First-principles data

Compound & Space group & System & Method & Result \\
\hline
TiNbCu4 & Amm2 & -1% biaxial strain in the (001) plane & r2SCAN meta-GGA & distance from copper to the furthest atom in its first coordination sphere 2.864 Å; out-of-plane strain normal to (001) 1.149 % \\
Sr2CuO3 & Immm & - & DFT (PBE) & distance from copper to the furthest atom in its first coordination sphere 1.989 Å \\
LuCu₆Al₆ & #71 & -0.8% biaxial strain in the (001) plane & DFT (PBE) & distance from copper to the furthest atom in its first coordination sphere 2.704 Å; out-of-plane strain normal to (001) 0.472 % \\
Ag₅CuSn₂ & #6 & +1% uniaxial strain along [010] & r2SCAN meta-GGA & distance from copper to the furthest atom in its first coordination sphere 3.073 Å; average lateral strain -0.392 % \\
Cu₂InGaO₄ & #51 & +1.5% uniaxial strain along [001] & DFT (PBE) & distance from copper to the furthest atom in its first coordination sphere 1.865 Å; average lateral strain -0.377 % \\
AgCu₂Sn & #31 & +0.5% biaxial strain in the (001) plane & DFT (PBEsol) & distance from copper to the furthest atom in its first coordination sphere 3.081 Å; out-of-plane strain normal to (001) -0.508 % \\
Ni₃Cu₃Sn₂ & #6 & +2% uniaxial strain along [100] & r2SCAN meta-GGA & distance from copper to the furthest atom in its first coordination sphere 2.920 Å; average lateral strain -0.711 % \\
CuBiH4 & Cmmm & at 2 GPa & rev-vdW-DF2 & distance from copper to the furthest atom in its first coordination sphere 1.799 Å; volume strain εV -3.283 % \\
W3MoIr2Cu2 & Pm & +3% biaxial strain in the (010) plane & r2SCAN meta-GGA & distance from copper to the furthest atom in its first coordination sphere 2.941 Å; out-of-plane strain normal to (010) -2.140 % \\
RuCuAl2 & Amm2 & -2% biaxial strain in the (001) plane & DFT (PBEsol) & distance from copper to the furthest atom in its first coordination sphere 3.111 Å; out-of-plane strain normal to (001) 2.641 % \\
Pt₃Cu & #47 & at 2.5 GPa & DFT (PBE) & distance from copper to the furthest atom in its first coordination sphere 2.756 Å; volume strain εV -1.109 % \\
RhCu3 & Cmme & at 6 GPa & DFT (PBEsol) & distance from copper to the furthest atom in its first coordination sphere 3.060 Å; volume strain εV -3.023 % \\